Simulation summary

As$_{4}$Cr$_{3}$Mn (P2/m) by r²SCAN+SOC => magneto-crystalline anisotropy energy density K$_{MCA}$ 0.25 MJ/m³, anisotropy energy E$_{ani}$ 0.054 meV per magnetic atom, magnetic anisotropy field H$_{K}$ 0.57 T, dimensionless magnetic hardness (κ) 0.51, theoretical maximum energy product 242 kJ/m³, magnetization due to electron spin 1.10 T
Fe$_{2}$RuTi$_{3}$ (P4/mmm) by r²SCAN+SOC => magneto-crystalline anisotropy energy density K$_{MCA}$ -0.10 MJ/m³, anisotropy energy E$_{ani}$ -0.017 meV per magnetic atom
ScMn3Ni8 (P3m1) by r²SCAN+SOC => magneto-crystalline anisotropy energy density K$_{MCA}$ 0.49 MJ/m³, anisotropy energy E$_{ani}$ 0.041 meV per magnetic atom, magnetic anisotropy field H$_{K}$ 0.97 T, dimensionless magnetic hardness (κ) 0.62, theoretical maximum energy product 316 kJ/m³, magnetization due to electron spin 1.26 T
MgO$_{9}$V$_{3}$ (C2/c) by r²SCAN+SOC => magneto-crystalline anisotropy energy density K$_{MCA}$ 0.0017 MJ/m³, anisotropy energy E$_{ani}$ 0.0011 meV per magnetic atom, magnetization due to electron spin 0.06 T